DFT results

We ran HSE06 on ScMnS2 (space group P4/mmm) and found that its magnetic moment is 1.07 μB per atom.

We ran HSE06 on the (110) surface of Si4C3Ge (space group Pmc21) (8.6 Å film) and found that its computed smallest direct gap is 1.784 eV.

We ran BEEF-vdW on Ni$_{3}$InSn$_{2}$ (space group P6/mmm, hexagonal) and found that its density of states within about 0.4 eV of the Fermi level is 0.464 states/eV per atom.

We ran mBEEF on a neutral Sn-site vacancy ($\mathrm{V_{Sn}}$) (next to 2 Ag, 1 Au and 3 Pd) in Pd$_{2}$AuAgSn$_{4}$ (space group P2/m, monoclinic) (pure-element reservoirs, 32-atom supercell) (remark: doubtful: it includes the strain energy of another functional's geometry) and found that its formation energy is 1.73 eV.